First-principles data

crystal  space group  system  functional  remark  ⁶⁹Ga isotropic hyperfine coupling [MHz]  dipolar hyperfine coupling T(⁶⁹Ga) (A∥ = A$_{iso}$ + 2T) [MHz]
beta-Ga2O3  C2/m  Ni on Ga's site, charge -1, spin 1, on the Ga site with 6 O at a mean 2.00 Å, about Cs symmetry, nucleus: Ga with 6 O at 1.95 to 2.09 Å, 3.06 Å from the atom with the most spin, mean of 2 alike  PBEsol on HSE06 geometries  the isotropic part lacks core polarization  -10.3  0.43
wurtzite GaN  P63mc  vacancy of Ga next to interstitial F, charge +1, spin 3/2, about C3v symmetry, nucleus: Ga with 4 N at 1.94 to 1.98 Å, 4.94 Å from the atom with the most spin  hybrid DFT (HSE06)  a state with opposed spins is lower; the ground state is unsure; the isotropic part lacks core polarization  -2.88  0.33
zinc-blende GaP  F-43m  vacancy of Ga next to a vacancy of P, charge -3, spin 1/2, about Cs symmetry, nucleus: Ga with 4 P at 2.35 to 2.37 Å, 3.95 Å from the atom with the most spin, mean of 2 alike  DD-PBE0 on HSE06 geometries  the isotropic part lacks core polarization  153  5.35
indium gallium zinc oxide  P2/m  nearest-neighbor $\mathrm{O_{i}}$–$\mathrm{Si_{Ga}}$ pair, Ga and Zn ordered in rows, charge 0, spin 1/2, about C1 symmetry, nucleus: Ga with 5 O at 1.83 to 2.16 Å, 3.46 Å from the atom with the most spin  DD-PBE0 on HSE06 geometries  this charge is never the stable one; the isotropic part lacks core polarization  -44.8  2.89
gallium monoarsenide  -  $\mathrm{C_{i}}$, charge 0, spin 1, about Cs symmetry, nucleus: Ga with 1 C at 1.97 Å and 3 As at 2.43 to 2.54 Å, 1.97 Å from the atom with the most spin, the higher in isotropic coupling's size of 2 such  hybrid DFT (HSE06)  the isotropic part lacks core polarization  78.2  4.23
elemental silicon  -  nearest-neighbor $\mathrm{Sn_{Si}}$–$\mathrm{Ga_{Si}}$ pair, charge 0, spin 1/2, about C3v symmetry, nucleus: Ga with 3 Si at 2.36 to 2.37 Å and 1 Sn at 2.66 Å, part of the defect, 2.66 Å from the atom with the most spin  PBEsol on HSE06 geometries  probably depends on the cell's size; the isotropic part lacks core polarization  11.1  24.0
c-diindium trioxide  -  $\mathrm{Ga_{In}}$, charge +1, spin 1/2, on the In site with 6 O at a mean 2.18 Å, about C1 symmetry, nucleus: Ga with 6 O at 1.97 to 2.13 Å, part of the defect, 2.13 Å from the atom with the most spin  hybrid DFT (HSE06)  the isotropic part lacks core polarization  -45.5  -0.67